Simulation summary

Al5 Cu1 (P-3m1), [0001] axis strained uniaxially by -4.5% / r2SCAN meta-GGA (remark: without LO-TO splitting) / top zone-centre optical mode: 367 cm⁻¹
Si6Ge5Sn (Cm) / PET-OMAD-S (machine-learned potential) / bulk modulus K: 72 GPa
Co1 Se4 V1 (Cmmm) / SevenNet-0 (machine-learned potential) (remark: without LO-TO splitting) / top zone-centre optical mode: 303 cm⁻¹
Cs2 Li1 O4 V1 (Cmc21) / PBE+U / largest local spin magnetic moment μ_spin: 0.000 Bohr magnetons
As1 Cu6 Sb1 Se8 (Amm2), (001) plane strained biaxially by +0.75% / r2SCAN meta-GGA / volume per atom: 22.2 Å³ per atom
fluorite-type NiSi2 / MACE-MPA-0 (machine-learned potential) / lowest zone-center optical phonon frequency (negative if imaginary): 262.4 cm⁻¹
ZnC12 (P6/mmm), on the lattice of LiC12 / GFN1-xTB (tight binding) / DOS within ~0.4 eV of EF: 0.162 states/eV per atom
FeNiH4 (Cmmm) / DFT (PBE) / volume per atom: 6.6 Å³ per atom